Calculated properties

Task: estimate the HSE06 hybrid DFT result for the •C≡Si3 defect near the interface of SiO$_2$ on polar-face 4H-SiC in model 3 (0.8 Å into the 4H-SiC from interface 2, the C face, (000-1), of 4H-SiC against SiO2, total charge 0, reaction: C• + H2 → C-H + H) (remark: one path at one site in one model; this method missed its lab check).
Answer: IS energy referenced to the separated reactants, neutral dangling bond and gas-phase H$_2$ 0.85 eV, E$_{TS}$ − E(DB⁰) − E(H$_2$, gas) 0.90 eV, E$_{FS}$ − E(DB⁰) − E(H$_2$, gas) 0.65 eV and ΔE of reaction, isolated reactants to isolated products 0.16 eV

Task: estimate the r²SCAN+rVV10 on rescaled r²SCAN geometries result for interstitial N in Al3 Ru2 in I4/mmm (NH$_3$ and H$_2$ partial pressures of 1 bar each, compound formation neglected) (remark: not checked against measurements).
Answer: log10 of the nitrogen solubility (atoms per host atom) at 100 °C -11.8, log10 of the nitrogen solubility (atoms per host atom) at 400 °C -6.2 and log10 of the nitrogen solubility (atoms per host atom) at 800 °C -3.4

Q: What does RPBE-D3//r²SCAN+rVV10 give for GaMe3 adsorbed on β-Si3N4(0001) with 6.0 F and 6.0 NH per nm² (non-dissociative adsorption, θ = 0.67 nm⁻²) (remark: not checked against measurements)?
A: The E$_{ad}$ (negative values indicate attraction to the surface) is -0.46 eV.

Task: estimate the a collision-limit estimate on ωB97M(2)//PBE0-D3(BJ) with Lindemann falloff result for the gas-phase reaction Al(CH2CHCH2)Cl2 → AlCl2 + CH2CHCH2 (remark: not checked against measurements).
Answer: log10 of an upper bound on the rate constant in s⁻¹ at 300 °C, in 100 Pa of N$_2$ -7.2

Task: estimate the transition-state theory on ωB97M-V//r²SCAN+rVV10 result for the reaction OH* + CF3COOH → O2CCF3* + H2O (surface group's replacement) on hydroxylated rutile SnO$_2$(110) with 4.7 terminal and 4.7 bridging OH groups per nm² (1.29 nm² slab cell) (remark: not checked against measurements; sensitive to the slab's thickness).
Answer: log₁₀ of the rate of crossing the barrier from the gas, per free site, in s⁻¹, at p = 1 Torr and T = 100 °C -2.4, log₁₀ of the rate of crossing the barrier from the gas, per free site, in s⁻¹, at p = 1 Torr and T = 200 °C -2.0, log₁₀ of the rate of crossing the barrier from the gas, per free site, in s⁻¹, at p = 1 Torr and T = 300 °C -1.7, log₁₀ of the rate of crossing the barrier from the gas, per free site, in s⁻¹, at p = 1 Torr and T = 400 °C -1.5, log10 of the rate constant in s⁻¹ from the adsorbed state at 100 °C -0.3 and log10 of the rate constant in s⁻¹ from the adsorbed state at 200 °C 2.3

Task: estimate the RPBE//rev-vdW-DF2 result for cyclo[CCCH2CH2CHCHCHCH2] adsorbed on Rh(211) (remark: the same calculation in rev-vdW-DF2 missed its lab check).
Answer: formation energy with CH$_4$(g) and H$_2$(g) as reference states 9.17 eV

Task: estimate the r²SCAN on HSE06 geometries result for a F-for-O substitution in ferroelectric orthorhombic HfO$_2$ (charge 0, spin 1/2, on the O site with 3 Hf at a mean 2.10 Å, about C1 symmetry, nucleus: O with 3 Hf at 2.03 to 2.17 Å, 2.17 Å from the atom with the most spin) (remark: this charge is never the stable one; the electron may be partly the host's own; in a test radical the isotropic part was over 25% off the all-electron value).
Answer: ¹⁷O hyperfine coupling (A$_{xx}$ + A$_{yy}$ + A$_{zz}$)/3 -17.3 MHz and ¹⁷O axial hyperfine parameter b with A∥ = a + 2b -5.53 MHz

Task: estimate the rev-vdW-DF2//r²SCAN+rVV10 result for the reaction Mo(NtBu)2(NMe2)2 → Mo(NtBu)2(NMe2)* + NMe2* (Mo(NtBu)2(NMe2)2 = bis(tert-butylimido)bis(dimethylamido)molybdenum) at a full inhibitor layer of acetylacetone (enol) (bound by Hacac → C5H7O2* + ½ H2; 3.4 per nm²) on bare TiN(100) (1.78 nm² cell) (remark: not checked against measurements; from a constrained structure, not a true saddle; its electronic state is in doubt).
Answer: activation energy from the adsorbed state 4.38 eV

Task: estimate the r²SCAN on r²SCAN+rVV10 geometries result for La dopant on the Hf site at the 180° (100) domain wall in orthorhombic Pca2_1 HfO$_2$ (with the tetragonal pattern reversed and the polar layers in register, charge -1, defect at (0, 0, 0) of the non-polar parent's cell, one defect per 51 Å² of wall) (remark: not checked against measurements; uncorrected for its images' field, which can attract the wall).
Answer: defect–domain-wall binding energy (positive = attractive) 0.432 eV and magnitude of the defect energy difference between the two domains 0.003 eV

Task: estimate the rev-vdW-DF2//r²SCAN+rVV10 result for the reaction O-H* + MoO2Cl2 → O-MoO2Cl* + HCl at a full inhibitor layer of butylphosphonic acid (bound by BuPO3H2 + OH* → PC4H10O3* + H2O; 3.4 per nm²) on a-SiO$_2$ (4.1 OH/nm²) (lateral cell area: 1.45 nm²) (remark: not checked against measurements; one patch of a glass that a learned potential made; the slab has a lower form).
Answer: reaction energy before product desorption, relative to the separated reactants 1.02 eV

Task: estimate the r2SCAN meta-GGA result for one N atom replacing one O atom in amorphous In-Ga-Zn oxide (In:Ga:Zn atomic ratio 2:3:1) (on a threefold O site with Ga (1.85, 2.02 Å) and In (2.09 Å) neighbors in the defect-free host, Fermi energy at the conduction band edge, with respect to ½N$_2$ and ½O$_2$) (remark: a learned potential made the glass; not checked against measurements, and a related check on crystals missed; a single hole may be bound too weakly; one site in one model).
Answer: formation energy in charge state 0 4.53 eV

Q: What does r²SCAN ΔSCF on r²SCAN+rVV10 geometries give for an Al atom (in C2H5Al; bonded to C, and to 3 N of the surface) of the adsorbed product of the step N-H* + N-AlEt2* → (N)2AlEt* + C2H6 (earlier: AlEt3 monomer binds at N-H and loses Et as C2H6) on AlN(10$\bar{1}$0) with 1 ML of NH$_2$ on Al and 1 ML of H on N (1 ML = one per top-layer atom of that element) (adsorbate coverage of 1.08 per nm²) (remark: not checked against measurements; the product may have lower forms)?
A: The XPS chemical shift of Al 2p3/2 relative to aluminum bonded to 3 C in gaseous triethylaluminum (TEA) is -1.43 eV, the initial-state part of the Al 2p3/2 shift (relative to Al bonded to 3 C in gaseous AlEt3) is -0.13 eV and the final-state (screening) part of the Al 2p3/2 shift (relative to Al bonded to 3 C in gaseous AlEt3) is -1.30 eV.